Relaxed structures from a DFT study of Mg on Si's site in GeSi3 (P-4m2)

They can include metastable forms and reference structures, such as a clean host or a free molecule. Learned potentials proposed many of the starting structures, and made any amorphous part.

A periodic cell (Ge12MgSi35, charge -2), relaxed in r2SCAN:
48
Lattice="-3.8855 -7.7711 -5.4926 3.8855 -7.7711 5.4926 -7.7711 3.8855 5.4926" pbc="T T T"
Si -5.848 -5.842 -2.817
Si -1.914 -9.725 -2.703
Mg -1.943 -5.838 -2.728
Si -1.959 -11.672 -1.453
Si -5.809 -7.751 -1.412
Si -5.801 -3.922 -1.444
Si -1.934 -7.889 -1.314
Si -1.924 -3.78 -1.316
Ge -3.882 -11.66 0.004
Ge -0.052 -11.666 -0.028
Ge -3.883 -7.81 0.038
Ge 0.004 -7.812 0.038
Ge -7.767 -7.75 -0.011
Ge -7.723 -3.879 -0.027
Ge -3.884 -3.84 0.029
Ge 0.006 -3.805 0.049
Si -0.088 -13.622 1.31
Si -7.662 -1.932 1.333
Si 0.002 -9.752 1.416
Si -3.928 -9.736 1.44
Si -7.761 -5.811 1.403
Si -3.87 -5.822 1.389
Si 0.018 -5.809 1.359
Si 0.053 -1.892 1.447
Si -3.863 -1.924 1.452
Si -1.951 -9.72 2.747
Si -5.811 -5.833 2.746
Si -1.909 -5.809 2.717
Si -5.804 -1.917 2.742
Si -5.857 -9.736 2.783
Si 1.91 -9.717 2.781
Si -1.901 -1.927 2.759
Si 1.914 -7.774 4.034
Si -1.927 -7.745 4.05
Si -5.845 -11.677 4.115
Si -5.835 -7.772 4.1
Si -5.843 -3.877 4.077
Si -1.939 -3.882 4.085
Si -5.853 0.016 4.095
Ge -3.847 -7.763 5.468
Ge -0.002 -7.776 5.494
Ge 3.824 -7.788 5.458
Ge -3.897 -3.89 5.492
Si -3.932 -5.837 6.901
Si -0.051 -5.836 6.9
Si -3.888 -1.935 6.883
Si -1.988 -5.823 8.238
Si -5.841 -1.948 8.219

A periodic cell (Ge12MgSi35), relaxed in r2SCAN:
48
Lattice="-3.8855 -7.7711 -5.4926 3.8855 -7.7711 5.4926 -7.7711 3.8855 5.4926" pbc="T T T"
Si -5.873 -5.845 -2.825
Mg -1.952 -5.829 -2.713
Si -5.819 -3.917 -1.455
Si -1.959 -11.642 -1.437
Si -5.826 -7.75 -1.418
Si -1.936 -7.926 -1.214
Si -1.941 -3.713 -1.199
Ge -0.044 -11.675 -0.046
Ge -7.771 -7.754 -0.016
Ge -3.921 -7.793 0.042
Ge -7.727 -3.87 -0.039
Ge -3.932 -3.855 0.039
Si -0.1 -13.623 1.337
Si -0.016 -9.776 1.406
Si -3.919 -9.747 1.439
Si -7.741 -5.805 1.389
Si -3.887 -5.825 1.425
Si 0.018 -5.818 1.399
Si -7.671 -1.933 1.36
Si 0.035 -1.881 1.434
Si -3.852 -1.905 1.454
Si -1.952 -9.715 2.734
Si -9.679 -5.785 2.726
Si -1.92 -5.808 2.724
Si -5.793 -1.926 2.729
Si -5.852 -9.727 2.763
Si -5.825 -5.834 2.762
Si -1.901 -1.932 2.754
Si -1.93 -7.751 4.049
Si -5.829 -11.672 4.098
Si -5.831 -7.784 4.101
Si 1.926 -7.802 4.055
Si -5.829 -3.876 4.077
Si -1.945 -3.882 4.086
Si -5.831 0.017 4.078
Ge -3.847 -7.778 5.453
Ge -0.004 -7.78 5.473
Ge -7.728 -3.916 5.54
Ge -3.894 -3.887 5.486
Ge -0.003 -3.881 5.479
Ge -7.72 0.052 5.536
Si -3.909 -5.847 6.879
Si -0.058 -5.833 6.887
Si -3.887 -1.936 6.883
Si -5.848 -5.877 8.207
Si -1.985 -5.823 8.224
Si -5.824 -1.944 8.223
Ge -3.919 -3.903 10.927

A periodic cell (Ge12MgSi35, atomic moments summing to 0.9 μB), relaxed in r2SCAN:
48
Lattice="-3.8855 -7.7711 -5.4926 3.8855 -7.7711 5.4926 -7.7711 3.8855 5.4926" pbc="T T T"
Si -5.909 -5.835 -2.798
Mg -1.938 -5.832 -2.733
Si -1.956 -11.666 -1.428
Si -5.828 -7.76 -1.432
Si -5.833 -3.9 -1.44
Si -1.934 -7.963 -1.28
Si -1.933 -3.704 -1.276
Ge -0.036 -11.663 -0.021
Ge -7.759 -7.767 -0.012
Ge -3.912 -7.788 0.015
Ge -7.752 -3.88 -0.011
Ge -3.915 -3.872 0.013
Si -0.143 -13.61 1.357
Si -0.021 -9.752 1.413
Si -3.921 -9.733 1.421
Si -7.735 -5.827 1.392
Si -3.875 -5.831 1.401
Si 0.005 -5.822 1.386
Si -7.596 -1.935 1.356
Si -3.831 -1.928 1.423
Si 0.041 -1.905 1.418
Si -1.966 -9.704 2.744
Si 1.911 -9.694 2.734
Si -9.678 -5.85 2.725
Si -1.925 -5.813 2.729
Si -1.892 -1.941 2.745
Si -5.85 -9.721 2.765
Si -5.811 -5.84 2.755
Si -5.75 -1.934 2.751
Si -5.841 -11.653 4.11
Si -5.833 -7.782 4.106
Si 1.918 -7.76 4.068
Si -1.937 -7.75 4.065
Si -5.816 -3.891 4.08
Si -1.94 -3.882 4.081
Si -5.822 0.013 4.085
Ge -3.864 -7.763 5.484
Ge -0.009 -7.772 5.492
Ge 3.85 -7.777 5.468
Ge -7.743 -3.91 5.515
Ge -3.883 -3.887 5.493
Ge -0.004 -3.883 5.487
Ge -7.736 0.036 5.517
Si -3.915 -5.828 6.898
Si -0.079 -5.826 6.894
Si -3.887 -1.94 6.886
Si -5.833 -1.94 8.217
Si -1.995 -5.816 8.251

A periodic cell (Ge12MgSi35, charge +2), relaxed in r2SCAN:
48
Lattice="-3.8855 -7.7711 -5.4926 3.8855 -7.7711 5.4926 -7.7711 3.8855 5.4926" pbc="T T T"
Si -5.952 -5.83 -2.775
Si -1.956 -11.669 -1.388
Si -5.837 -7.771 -1.439
Si -5.859 -3.88 -1.415
Si -1.945 -3.664 -1.266
Si -1.941 -8.054 -1.246
Ge -0.022 -11.648 -0.006
Ge -7.749 -7.78 -0.01
Ge -3.928 -7.772 -0.004
Ge -7.785 -3.882 0.017
Ge -3.927 -3.905 -0.004
Si -0.173 -13.586 1.41
Si -3.918 -9.732 1.424
Si -0.039 -9.747 1.438
Si -7.715 -5.845 1.396
Si -3.874 -5.841 1.42
Si -0.01 -5.832 1.408
Si -7.517 -1.925 1.359
Si -3.799 -1.932 1.407
Si 0.033 -1.919 1.401
Si 1.911 -9.668 2.721
Si -9.672 -5.87 2.678
Si -1.935 -5.815 2.745
Si -1.878 -1.954 2.737
Si -5.849 -9.707 2.759
Si -1.983 -9.689 2.756
Si -5.807 -5.847 2.766
Mg -9.678 -1.99 2.755
Si -5.703 -1.956 2.767
Si -5.842 -11.633 4.117
Si -5.833 -7.788 4.12
Si -1.948 -7.75 4.093
Si 1.919 -7.734 4.118
Si -5.801 -3.908 4.095
Si -1.943 -3.882 4.086
Si -5.799 0.01 4.088
Ge -0.019 -7.767 5.503
Ge 3.87 -7.762 5.487
Ge -3.884 -7.746 5.506
Ge -7.74 -3.9 5.501
Ge -3.873 -3.886 5.499
Ge -0.015 -3.874 5.486
Ge -7.731 -0.005 5.484
Si -3.906 -5.813 6.916
Si -0.102 -5.813 6.902
Si -3.889 -1.943 6.896
Si -5.832 -1.934 8.213
Si -2 -5.812 8.272

A periodic cell (Ge12MgSi35, charge +2, atomic moments summing to 0.8 μB), relaxed in r2SCAN:
48
Lattice="-3.8855 -7.7711 -5.4926 3.8855 -7.7711 5.4926 -7.7711 3.8855 5.4926" pbc="T T T"
Si -5.876 -5.836 -2.763
Mg -1.944 -5.847 -2.738
Si -1.96 -11.655 -1.41
Si -5.831 -7.769 -1.412
Si -5.822 -3.887 -1.428
Si -1.941 -7.992 -1.227
Si -1.942 -3.686 -1.232
Ge -7.763 -7.769 -0.009
Ge -3.924 -7.783 0.024
Ge -7.765 -3.912 -0.032
Ge -3.923 -3.875 0.028
Si -0.198 -13.603 1.257
Si -7.567 -1.934 1.276
Si -3.912 -9.741 1.43
Si -0.017 -9.744 1.442
Si -7.74 -5.834 1.4
Si -3.879 -5.831 1.422
Si 0.006 -5.823 1.413
Si -3.871 -1.917 1.439
Si 0.005 -1.91 1.435
Si -5.85 -9.719 2.747
Si -1.968 -9.704 2.745
Si -9.689 -5.827 2.7
Si -1.929 -5.809 2.735
Si -5.818 -5.83 2.752
Si -5.793 -1.936 2.788
Si -1.925 -1.941 2.754
Si -5.827 -11.661 4.076
Si -5.826 -7.779 4.08
Si -1.932 -7.751 4.066
Si 1.921 -7.766 4.089
Si -5.821 -3.899 4.098
Si -1.946 -3.882 4.089
Si -5.82 0.028 4.095
Ge -7.779 -7.726 5.447
Ge -0.01 -7.78 5.487
Ge -3.876 -7.735 5.456
Ge -7.736 -3.904 5.527
Ge -3.882 -3.884 5.489
Ge -0.006 -3.878 5.481
Ge -7.728 0.022 5.519
Si -3.891 -5.822 6.893
Si -0.044 -5.828 6.88
Si -3.888 -1.94 6.888
Si -5.832 -5.828 8.212
Si -1.962 -5.827 8.227
Si -5.82 -1.939 8.22
Ge -3.886 -3.933 10.932

A periodic cell (Ge12MgSi35, charge -1, atomic moments summing to 0.5 μB), relaxed in r2SCAN:
48
Lattice="-3.8855 -7.7711 -5.4926 3.8855 -7.7711 5.4926 -7.7711 3.8855 5.4926" pbc="T T T"
Si -5.861 -5.844 -2.819
Mg -1.946 -5.824 -2.726
Si -5.812 -3.919 -1.451
Si -1.959 -11.651 -1.446
Si -5.819 -7.751 -1.416
Si -1.935 -7.899 -1.259
Si -1.932 -3.745 -1.248
Ge -0.048 -11.67 -0.037
Ge -7.77 -7.755 -0.012
Ge -3.905 -7.803 0.042
Ge 0.027 -7.804 0.044
Ge -7.726 -3.877 -0.033
Ge -3.913 -3.849 0.037
Ge 0.034 -3.824 0.049
Si -0.095 -13.623 1.322
Si -7.664 -1.936 1.344
Si -0.007 -9.763 1.408
Si -3.922 -9.742 1.439
Si -7.752 -5.81 1.394
Si -3.879 -5.825 1.406
Si 0.019 -5.815 1.384
Si 0.042 -1.888 1.438
Si -3.857 -1.916 1.453
Si -1.95 -9.716 2.741
Si 1.917 -9.74 2.745
Si -1.916 -5.809 2.722
Si -5.797 -1.921 2.736
Si -5.853 -9.732 2.773
Si -9.684 -5.806 2.755
Si -5.819 -5.835 2.753
Si -1.901 -1.932 2.758
Si 1.921 -7.789 4.044
Si -1.928 -7.748 4.05
Si -5.837 -11.675 4.105
Si -5.834 -7.778 4.1
Si -5.835 -3.878 4.075
Si -1.942 -3.883 4.087
Si -5.842 0.017 4.083
Ge 3.838 -7.79 5.447
Ge -3.847 -7.773 5.46
Ge -0.002 -7.78 5.484
Ge -3.896 -3.889 5.49
Ge 0.001 -3.886 5.489
Si -3.92 -5.844 6.887
Si -0.053 -5.836 6.893
Si -3.887 -1.937 6.884
Si -1.987 -5.822 8.229
Si -5.831 -1.943 8.225

A periodic cell (Ge12MgSi35, charge +1, atomic moments summing to 0.4 μB), relaxed in r2SCAN:
48
Lattice="-3.8855 -7.7711 -5.4926 3.8855 -7.7711 5.4926 -7.7711 3.8855 5.4926" pbc="T T T"
Si -5.915 -5.837 -2.807
Mg -1.94 -5.833 -2.73
Si -1.956 -11.657 -1.418
Si -5.832 -7.759 -1.433
Si -5.84 -3.9 -1.44
Si -1.931 -7.987 -1.24
Si -1.935 -3.675 -1.23
Ge -0.034 -11.664 -0.031
Ge -7.76 -7.768 -0.016
Ge -3.921 -7.779 0.01
Ge -7.757 -3.88 -0.017
Ge -3.928 -3.878 0.012
Si -0.141 -13.606 1.37
Si -0.031 -9.762 1.416
Si -3.917 -9.737 1.423
Si -7.728 -5.827 1.39
Si -3.878 -5.832 1.416
Si 0.004 -5.824 1.4
Si -7.594 -1.935 1.362
Si -3.827 -1.919 1.428
Si 0.034 -1.896 1.417
Si -1.969 -9.703 2.741
Si 1.915 -9.713 2.71
Si -9.675 -5.83 2.699
Si -1.927 -5.812 2.731
Si -5.748 -1.941 2.75
Si -1.891 -1.943 2.742
Si -5.849 -9.717 2.755
Si -5.814 -5.842 2.759
Si -5.836 -11.652 4.103
Si -5.833 -7.788 4.107
Si -1.94 -7.752 4.068
Si 1.921 -7.768 4.08
Si -5.813 -3.894 4.083
Si -1.943 -3.882 4.082
Si -5.815 0.015 4.081
Ge -3.868 -7.764 5.478
Ge -0.012 -7.774 5.484
Ge 3.86 -7.774 5.456
Ge -7.732 -3.907 5.518
Ge -3.882 -3.884 5.489
Ge -0.007 -3.878 5.478
Ge -7.722 0.028 5.513
Si -3.909 -5.829 6.892
Si -0.083 -5.823 6.891
Si -3.888 -1.939 6.887
Si -1.995 -5.818 8.242
Si -5.829 -1.939 8.214

A periodic cell (Ge12MgSi35, charge +1, atomic moments summing to 1.3 μB), relaxed in r2SCAN:
48
Lattice="-3.8855 -7.7711 -5.4926 3.8855 -7.7711 5.4926 -7.7711 3.8855 5.4926" pbc="T T T"
Si -5.871 -5.837 -2.758
Mg -1.939 -5.835 -2.739
Si -1.961 -11.663 -1.421
Si -5.826 -7.77 -1.411
Si -5.817 -3.89 -1.428
Si -1.937 -7.958 -1.272
Si -1.937 -3.709 -1.271
Ge -7.762 -7.768 -0.005
Ge -3.911 -7.791 0.025
Ge 0.024 -7.793 0.035
Ge -7.764 -3.915 -0.026
Ge -3.911 -3.871 0.029
Si -0.192 -13.604 1.253
Si -7.563 -1.936 1.265
Si -3.916 -9.735 1.425
Si -0.009 -9.736 1.44
Si -7.748 -5.835 1.404
Si -3.874 -5.831 1.405
Si 0.009 -5.821 1.4
Si -3.874 -1.926 1.432
Si 0.015 -1.913 1.44
Si -1.968 -9.706 2.749
Si 1.933 -9.695 2.746
Si -9.69 -5.845 2.731
Si -5.813 -5.83 2.747
Si -1.926 -5.809 2.733
Si -5.852 -9.724 2.754
Si -5.796 -1.933 2.791
Si -1.925 -1.939 2.757
Si -5.834 -11.663 4.081
Si -5.828 -7.777 4.077
Si 1.918 -7.757 4.077
Si -1.929 -7.75 4.062
Si -5.825 -3.899 4.096
Si -1.943 -3.882 4.087
Si -5.827 0.025 4.099
Ge -0.009 -7.778 5.496
Ge -7.784 -7.729 5.455
Ge -3.875 -7.734 5.46
Ge -3.883 -3.888 5.493
Ge -0.003 -3.882 5.49
Ge -7.739 0.033 5.528
Si -3.901 -5.823 6.899
Si -0.043 -5.83 6.883
Si -3.889 -1.942 6.885
Si -1.964 -5.827 8.235
Si -5.824 -1.94 8.225
Ge -3.897 -3.932 10.945

A periodic cell (Ge12MgSi35, charge -2), relaxed in r2SCAN:
48
Lattice="-3.8855 -7.7711 -5.4926 3.8855 -7.7711 5.4926 -7.7711 3.8855 5.4926" pbc="T T T"
Si -5.97 -5.839 -2.66
Si -1.931 -11.617 -1.447
Si -5.866 -7.777 -1.383
Si -1.881 -7.756 -1.383
Si -5.885 -3.893 -1.382
Si -1.878 -3.87 -1.373
Ge -3.861 -11.665 -0.003
Ge -3.873 -7.767 -0.022
Ge -3.873 -3.865 -0.036
Ge -7.802 -3.846 0.038
Ge 0.02 -7.776 0.053
Ge 0.028 -3.867 0.057
Mg -0.007 -13.597 1.427
Si -3.9 -9.711 1.391
Si -0.026 -9.747 1.353
Si -7.762 -5.82 1.404
Si -3.857 -5.805 1.363
Si 0.016 -5.826 1.415
Si -3.846 -1.948 1.4
Si 0.032 -1.902 1.358
Si -7.749 -1.924 1.463
Si 1.892 -9.762 2.703
Si -1.953 -9.735 2.737
Si -9.719 -5.789 2.733
Si -5.784 -5.805 2.712
Si -5.782 -1.934 2.743
Si -1.899 -1.929 2.732
Si -5.836 -9.715 2.753
Si -1.936 -5.834 2.751
Si 1.926 -5.846 2.781
Si -9.602 -1.917 2.851
Si 1.944 -7.845 4.035
Si -5.833 -7.733 4.046
Si -5.834 -11.693 4.056
Si -1.942 -7.793 4.086
Si -5.827 -3.879 4.086
Si -1.925 -3.877 4.078
Si -5.823 0.006 4.09
Ge -7.772 -7.726 5.405
Ge -3.9 -7.791 5.489
Ge 0.027 -7.79 5.476
Ge -3.879 -3.887 5.492
Ge -3.895 -0.027 5.532
Si -0.03 -5.854 6.886
Si -3.922 -5.844 6.88
Si -3.914 -1.964 6.925
Si -1.962 -5.843 8.194
Ge -3.904 -3.926 10.894

A periodic cell (Ge12MgSi35), relaxed in r2SCAN:
48
Lattice="-3.8855 -7.7711 -5.4926 3.8855 -7.7711 5.4926 -7.7711 3.8855 5.4926" pbc="T T T"
Si -5.968 -5.838 -2.674
Si -1.983 -11.629 -1.465
Si -5.868 -7.762 -1.364
Si -1.89 -7.749 -1.366
Si -5.88 -3.902 -1.366
Si -1.907 -3.868 -1.349
Ge -3.876 -7.756 -0.023
Ge 0.021 -7.812 0.031
Ge -3.889 -3.865 -0.015
Ge -7.784 -3.849 0.049
Ge 0.017 -3.827 0.031
Mg 0.004 -13.605 1.441
Si -0.027 -9.806 1.423
Si -3.882 -9.709 1.373
Si -7.76 -5.825 1.411
Si -3.864 -5.814 1.382
Si -0.008 -5.826 1.407
Si -3.85 -1.948 1.421
Si 0.023 -1.847 1.432
Si -7.728 -1.922 1.472
Si 1.918 -9.774 2.716
Si -5.819 -9.717 2.711
Si -9.693 -5.763 2.744
Si -5.796 -5.798 2.711
Si 1.916 -5.839 2.741
Si -1.969 -9.745 2.753
Si -1.94 -5.832 2.751
Si -9.583 -1.913 2.84
Si -5.78 -1.936 2.758
Si -1.92 -1.915 2.758
Si -5.776 -11.679 4.035
Si -5.785 -7.757 4.035
Si 1.889 -7.816 4.033
Si -1.933 -7.789 4.088
Si -5.818 -3.89 4.098
Si -1.925 -3.879 4.083
Si -5.82 0.01 4.106
Ge -7.772 -7.688 5.294
Ge -3.878 -7.796 5.492
Ge 0.003 -7.794 5.497
Ge -3.873 -3.887 5.489
Ge 0.009 -3.898 5.494
Ge -3.894 -0.023 5.535
Si -3.921 -5.842 6.878
Si -0.041 -5.846 6.901
Si -3.909 -1.966 6.921
Si -1.975 -5.862 8.189
Ge -3.885 -3.983 10.771

A periodic cell (Ge12MgSi35, atomic moments summing to 1 μB), relaxed in r2SCAN with forces of up to 0.10 eV/Å left:
48
Lattice="-3.8855 -7.7711 -5.4926 3.8855 -7.7711 5.4926 -7.7711 3.8855 5.4926" pbc="T T T"
Si -6.024 -5.832 -2.649
Si -1.962 -11.638 -1.445
Si -5.849 -7.783 -1.387
Si -1.902 -7.779 -1.383
Si -5.855 -3.879 -1.383
Si -1.913 -3.868 -1.384
Ge -3.882 -11.653 -0.002
Ge -3.876 -7.76 -0.019
Ge -7.781 -3.862 0.033
Ge -3.874 -3.88 -0.02
Si -3.896 -9.705 1.386
Si -0.031 -9.748 1.407
Si -7.749 -5.832 1.398
Si -3.862 -5.819 1.381
Si 0.001 -5.833 1.408
Si -3.84 -1.949 1.397
Si 0.028 -1.912 1.395
Mg -0.003 -13.595 1.455
Si -7.704 -1.925 1.452
Si -5.832 -9.711 2.735
Si -1.97 -9.718 2.748
Si 1.909 -9.746 2.717
Si -9.699 -5.798 2.725
Si -5.794 -5.814 2.723
Si -1.937 -5.831 2.75
Si -5.759 -1.945 2.75
Si -1.911 -1.937 2.738
Si 1.928 -5.839 2.75
Si -9.541 -1.935 2.845
Si 1.91 -7.806 4.048
Si -5.805 -11.664 4.062
Si -5.802 -7.757 4.058
Si -1.945 -7.776 4.091
Si -5.819 -3.892 4.088
Si -1.932 -3.881 4.08
Si -5.819 0.005 4.084
Ge -7.775 -7.664 5.363
Ge -3.884 -7.782 5.505
Ge 0.002 -7.785 5.49
Ge -7.754 -3.902 5.512
Ge -3.878 -3.888 5.49
Ge -7.753 0.01 5.506
Ge -3.894 -0.023 5.518
Si -3.923 -5.831 6.886
Si -0.057 -5.836 6.883
Si -3.905 -1.964 6.911
Si -1.985 -5.835 8.217
Ge -3.899 -3.983 10.854

A periodic cell (Ge12MgSi35, charge +2), relaxed in r2SCAN:
48
Lattice="-3.8855 -7.7711 -5.4926 3.8855 -7.7711 5.4926 -7.7711 3.8855 5.4926" pbc="T T T"
Si -6.095 -5.835 -2.63
Si -1.975 -11.649 -1.434
Si -5.829 -7.796 -1.396
Si -1.924 -7.809 -1.388
Si -5.824 -3.871 -1.392
Si -1.945 -3.871 -1.399
Ge -3.895 -11.641 -0.004
Ge -3.878 -7.758 -0.018
Ge -7.761 -3.882 0.016
Ge -3.876 -3.896 -0.011
Si -3.9 -9.703 1.386
Si -7.731 -5.846 1.387
Si -3.862 -5.833 1.393
Si -0.006 -5.845 1.415
Si -7.659 -1.926 1.437
Si -3.829 -1.949 1.388
Si 0.023 -1.929 1.416
Mg -0.009 -13.557 1.496
Si -0.041 -9.738 1.463
Si -5.839 -9.704 2.719
Si 1.916 -9.725 2.738
Si -9.681 -5.811 2.703
Si -5.797 -5.82 2.724
Si -1.938 -5.829 2.749
Si -5.733 -1.962 2.747
Si -1.918 -1.953 2.736
Si -1.991 -9.696 2.758
Si -9.48 -1.961 2.836
Si -5.789 -11.634 4.074
Si -5.782 -7.775 4.075
Si -1.95 -7.761 4.1
Si 1.896 -7.767 4.079
Si -5.805 -3.905 4.09
Si -1.936 -3.887 4.084
Si -5.813 -0.001 4.072
Ge -7.77 -7.576 5.331
Ge -3.875 -7.77 5.516
Ge -0.019 -7.777 5.503
Ge -7.756 -3.904 5.469
Ge -3.874 -3.893 5.491
Ge -7.758 -0.019 5.455
Ge -3.891 -0.024 5.496
Si -3.935 -5.823 6.897
Si -0.094 -5.816 6.885
Si -3.902 -1.965 6.899
Si -2.018 -5.829 8.238
Si -5.834 -1.947 8.226
Ge -3.886 -4.026 10.842

A periodic cell (Ge12MgSi35, charge +2, atomic moments summing to 0.9 μB), relaxed in r2SCAN:
48
Lattice="-3.8855 -7.7711 -5.4926 3.8855 -7.7711 5.4926 -7.7711 3.8855 5.4926" pbc="T T T"
Si -6.07 -5.835 -2.597
Si -1.977 -11.645 -1.452
Si -5.837 -7.802 -1.368
Si -1.926 -7.812 -1.363
Si -5.843 -3.861 -1.37
Si -1.941 -3.84 -1.356
Ge -3.881 -7.76 0.003
Ge -7.787 -3.882 0.026
Ge -3.889 -3.878 0.008
Si -0.02 -9.759 1.448
Si -3.89 -9.714 1.384
Si -7.747 -5.837 1.402
Si -3.866 -5.822 1.396
Si -0.011 -5.833 1.413
Si -7.719 -1.929 1.413
Si -3.866 -1.944 1.413
Si 0.008 -1.897 1.428
Mg -0.001 -13.576 1.47
Si -5.827 -9.712 2.715
Si -1.972 -9.716 2.745
Si -9.695 -5.798 2.711
Si -5.802 -5.807 2.717
Si -1.94 -5.83 2.748
Si -1.935 -1.941 2.745
Si -5.785 -1.942 2.76
Si -9.483 -1.937 2.913
Si -5.789 -11.662 4.046
Si -5.78 -7.764 4.05
Si 1.896 -7.785 4.05
Si -1.943 -7.775 4.086
Si -5.814 -3.895 4.09
Si -1.937 -3.884 4.081
Si -5.815 0.009 4.085
Ge -7.765 -7.611 5.305
Ge -3.875 -7.773 5.49
Ge -0.008 -7.802 5.481
Ge -7.745 -3.91 5.494
Ge -3.873 -3.889 5.483
Ge 0 -3.875 5.476
Ge -7.748 0.017 5.49
Ge -3.896 -0.02 5.517
Si -0.044 -5.836 6.849
Si -3.904 -5.831 6.879
Si -3.897 -1.967 6.904
Si -5.829 -5.858 8.209
Si -1.964 -5.85 8.201
Si -5.838 -1.949 8.218
Ge -3.885 -4.017 10.807

A periodic cell (Ge12MgSi35, charge -1, atomic moments summing to 0.5 μB), relaxed in r2SCAN:
48
Lattice="-3.8855 -7.7711 -5.4926 3.8855 -7.7711 5.4926 -7.7711 3.8855 5.4926" pbc="T T T"
Si -5.97 -5.837 -2.668
Si -1.961 -11.625 -1.456
Si -5.869 -7.768 -1.374
Si -1.886 -7.752 -1.373
Si -5.881 -3.897 -1.375
Si -1.892 -3.867 -1.36
Ge -3.871 -11.666 0.002
Ge -3.876 -7.762 -0.023
Ge 0.02 -7.799 0.043
Ge -3.88 -3.866 -0.024
Ge -7.791 -3.848 0.045
Ge 0.023 -3.845 0.047
Mg 0.001 -13.606 1.437
Si -0.024 -9.78 1.391
Si -3.89 -9.708 1.383
Si -7.762 -5.824 1.406
Si -3.863 -5.81 1.371
Si 0.002 -5.828 1.408
Si -3.848 -1.95 1.411
Si 0.03 -1.873 1.399
Si -7.737 -1.922 1.466
Si 1.908 -9.767 2.711
Si -5.827 -9.716 2.732
Si -1.961 -9.739 2.746
Si -9.704 -5.776 2.742
Si -5.792 -5.802 2.712
Si -1.94 -5.832 2.749
Si -1.909 -1.921 2.747
Si 1.919 -5.841 2.759
Si -9.589 -1.914 2.847
Si -5.781 -1.934 2.752
Si -5.802 -11.685 4.044
Si 1.912 -7.827 4.032
Si -5.807 -7.745 4.039
Si -1.937 -7.788 4.086
Si -5.823 -3.885 4.091
Si -1.924 -3.878 4.08
Si -5.822 0.01 4.098
Ge -7.773 -7.713 5.346
Ge -3.888 -7.792 5.492
Ge 0.014 -7.793 5.489
Ge -3.876 -3.887 5.489
Ge -3.895 -0.027 5.535
Si -0.036 -5.851 6.892
Si -3.921 -5.841 6.878
Si -3.912 -1.967 6.922
Si -1.969 -5.851 8.191
Ge -3.895 -3.955 10.825

A periodic cell (Ge12MgSi35, charge +1, atomic moments summing to 0.4 μB), relaxed in r2SCAN with forces of up to 0.15 eV/Å left:
48
Lattice="-3.8855 -7.7711 -5.4926 3.8855 -7.7711 5.4926 -7.7711 3.8855 5.4926" pbc="T T T"
Si -6.03 -5.83 -2.621
Si -1.98 -11.642 -1.464
Si -5.845 -7.786 -1.367
Si -1.906 -7.786 -1.37
Si -5.852 -3.87 -1.364
Si -1.925 -3.857 -1.366
Ge -3.879 -11.653 -0.006
Ge -3.872 -7.757 -0.012
Ge -7.783 -3.859 0.038
Ge -3.879 -3.874 -0.003
Si -0.029 -9.788 1.427
Si -3.887 -9.708 1.382
Si -7.748 -5.83 1.399
Si -3.863 -5.821 1.391
Si -0.01 -5.835 1.401
Si -3.848 -1.944 1.417
Si 0.02 -1.87 1.418
Mg -0.003 -13.6 1.479
Si -7.716 -1.92 1.461
Si -5.827 -9.711 2.713
Si -1.97 -9.721 2.75
Si -9.693 -5.788 2.72
Si -5.8 -5.81 2.717
Si -1.937 -5.831 2.749
Si 1.92 -5.84 2.728
Si -1.918 -1.932 2.748
Si -5.769 -1.944 2.757
Si -9.542 -1.934 2.868
Si -5.784 -11.659 4.048
Si 1.888 -7.801 4.036
Si -5.787 -7.766 4.05
Si -1.939 -7.777 4.093
Si -5.815 -3.897 4.093
Si -1.927 -3.884 4.083
Si -5.817 0.011 4.091
Ge -7.778 -7.665 5.309
Ge -3.878 -7.784 5.499
Ge -0.001 -7.791 5.495
Ge -7.752 -3.922 5.5
Ge -3.872 -3.889 5.484
Ge -7.757 0.031 5.494
Ge -3.896 -0.021 5.521
Si -3.914 -5.833 6.881
Si -0.041 -5.834 6.881
Si -3.906 -1.968 6.908
Si -5.849 -5.868 8.202
Si -1.977 -5.844 8.207
Ge -3.894 -3.992 10.791

A periodic cell (Ge12MgSi35, charge +1, atomic moments summing to 1.4 μB), relaxed in r2SCAN:
48
Lattice="-3.8855 -7.7711 -5.4926 3.8855 -7.7711 5.4926 -7.7711 3.8855 5.4926" pbc="T T T"
Si -6.065 -5.833 -2.595
Si -1.961 -11.64 -1.446
Si -5.838 -7.803 -1.376
Si -1.92 -7.809 -1.371
Si -5.844 -3.858 -1.377
Si -1.929 -3.842 -1.369
Ge -3.881 -11.644 -0.015
Ge -3.88 -7.763 0.004
Ge -7.792 -3.88 0.024
Ge -3.881 -3.877 0
Mg -0.006 -13.59 1.446
Si -3.896 -9.713 1.391
Si -0.019 -9.734 1.413
Si -7.747 -5.834 1.4
Si -3.864 -5.817 1.39
Si -0.005 -5.832 1.411
Si -7.724 -1.929 1.408
Si -3.862 -1.943 1.403
Si 0.014 -1.924 1.399
Si -5.832 -9.711 2.735
Si -1.963 -9.713 2.739
Si -9.704 -5.807 2.712
Si -5.797 -5.811 2.723
Si -1.939 -5.828 2.75
Si 1.933 -5.835 2.741
Si -1.924 -1.943 2.737
Si -5.784 -1.941 2.756
Si -9.494 -1.937 2.91
Si 1.913 -7.797 4.046
Si -5.807 -11.668 4.052
Si -5.8 -7.755 4.055
Si -1.946 -7.775 4.083
Si -5.818 -3.889 4.085
Si -1.937 -3.881 4.079
Si -5.817 0.007 4.08
Ge -7.77 -7.643 5.358
Ge -3.883 -7.772 5.489
Ge 0.001 -7.797 5.476
Ge -7.745 -3.896 5.508
Ge -3.876 -3.887 5.487
Ge -7.745 0.003 5.504
Ge -3.897 -0.021 5.52
Si -0.039 -5.838 6.846
Si -3.903 -5.832 6.878
Si -3.898 -1.964 6.907
Si -5.84 -5.855 8.203
Si -1.959 -5.843 8.207
Ge -3.893 -4 10.853
